| Compound | Space group | Theory | Magnetization M [μB per atom] |
|---|---|---|---|
| ThMn12-type ZrFe12 | - | r2SCAN | 2.31 |
| ZrTi3Se6 | R-3 | r2SCAN | 0.00 |
| Pb2CoPaS5 | Cmc2_1 | r2SCAN | 0.00 |
| CrNi14As | P4/mmm | r2SCAN | 0.30 |
| InPuF6 | Fm-3m | r2SCAN | 0.62 |
| LaY2Pd | Cmcm | r2SCAN | 0.30 |
| FeCr(PO4)2 | P2_1/m | r²SCAN+U | 0.00 |
| Na6AgF12 | R-3 | r2SCAN | 0.26 |